Calculated properties

- copper silicide (Cu₃Si) (I4/mmm, tetragonal): r2SCAN main component Vzz of the EFG tensor at Si 0.06 ×10²¹ V/m², ηQ(Si) 0.00
- sodium plutonium bromide (NaPu₂Br₆) (R3, rhombohedral): r2SCAN+U main component Vzz of the EFG tensor at Na 0.039 ×10²¹ V/m², ηQ(Na) 0.47, Na quadrupolar coupling constant CQ (absolute value) 0.099 MHz, highest zero-field quadrupole resonance frequency of the Na nuclei 0.051 MHz